Within r2SCAN+rVV10, a gain peak (mostly the bend of OH bonded to Si) in the infrared difference spectrum (after less before, reacting groups only, field normal to the surface, 20 cm-1 line width) of the step O-H* + SiMe3(OMe) → O-SiMe2(OMe)* + CH4 on a-SiO2 (4.1 OH/nm²) (cell area 1.5 nm²) (remark: not checked against measurements; one small patch, and a learned potential made the glass; the product may have lower forms) is found to have an infrared intensity per cell of a single line as high as the gain peak of 55 km/mol.
Within r2SCAN+rVV10, a gain peak (mostly the bend of OH bonded to Ga and In; the lower in wavenumber of 2 such) in the infrared difference spectrum (after less before, reacting groups only, field normal to the surface, 20 cm-1 line width) of the step O-H* + O-WF5* → (O)2WF4* + HF (earlier: WF6 binds at O-H and loses F as HF) on a-InGaZnO4 (6.9 OH/nm²) (cell area 1.2 nm²) (remark: not checked against measurements; one small patch, and a learned potential made the glass; the product may have lower forms) is found to have an infrared intensity per cell of a single line as high as the gain peak of 2.5 km/mol.
Within r2SCAN+rVV10, a gain peak (mostly the Si-H stretch of SiH bonded to three Si) in the infrared difference spectrum (after less before, reacting groups only, field normal to the surface, 20 cm-1 line width) of the step SiH2Cl2(g) → SiHCl2* + H* (at the two atoms of one dimer (bare Si and bare Si)) on pristine Si(001)(2×1) (cell area 2.4 nm²) (remark: not checked against measurements; the product may have lower forms) is found to have an infrared intensity per cell of a single line as high as the gain peak of 8.5 km/mol.